DFT results

According to hybrid DFT (HSE06), Ba4Ta2O9 (space group P63/m) has a theoretical largest energy gap near the Fermi level of 5.603 eV and a theoretical energy gap between occupied and unoccupied states of 5.603 eV. According to hybrid DFT (HSE06), the point defect Zn_{Al} (site 3 of 4) in Al4 As3 Ga1 P2 (space group Cm, monoclinic) (1 in 12) has a theoretical largest energy gap near the Fermi level of 2.053 eV and a theoretical energy gap between occupied and unoccupied states of 0.000 eV. According to hybrid DFT (HSE06), the point defect Li_{Ge} (site 1 of 2) in germanium nitride (space group P31c, trigonal) (1 in 12) has a theoretical largest energy gap near the Fermi level of 1.626 eV, a theoretical energy gap between occupied and unoccupied states of 1.025 eV, a total spin moment per cell of 3 μB and a max. atomic spin moment ms of 0.720 μB. At the hybrid DFT (HSE06) level, C substituting for P (next to 1 Ga and 3 In) in InGa2P3 (space group Pmn21) (1 in 12) shows a theoretical largest energy gap near the Fermi level of 1.767 eV and a theoretical energy gap between occupied and unoccupied states of 0.000 eV. According to evGW0@r2SCAN, the point defect As_{Sb} in Al1 In1 P1 Sb1 (space group P222₁, orthorhombic) (25% As) (remark: doubtful: differences from other cells or methods may come from unequal k-meshes, smearings or other settings) has a theoretical largest energy gap near the Fermi level of 0.949 eV and a theoretical energy gap between occupied and unoccupied states of 0.949 eV. At the DD-r2SCANH level, the point defect V_{O}⁰ (site 2 of 4) in As2 Ba2 Mn1 O8 (space group P-1, triclinic) (26-atom cell) shows a theoretical largest energy gap near the Fermi level of 5.190 eV, a theoretical energy gap between occupied and unoccupied states of 5.190 eV, a total spin moment per cell of 10 μB and a max. atomic spin moment ms of 4.415 μB. According to DD-r2SCANH, orthorhombic BeSiN2 (space group Pna21) has a theoretical largest energy gap near the Fermi level of 7.534 eV and a theoretical energy gap between occupied and unoccupied states of 7.534 eV. At the hybrid DFT (HSE06) level, InGa5P2As4 (space group Pmm2) shows a theoretical largest energy gap near the Fermi level of 1.418 eV and a theoretical energy gap between occupied and unoccupied states of 1.418 eV.